- MgNi4Sn3Sr2 (#115): DFT (r2SCAN) ε2 at 3 eV excluding the intraband (Drude) term 7.0, ε2 at 5 eV excluding the intraband (Drude) term 5.6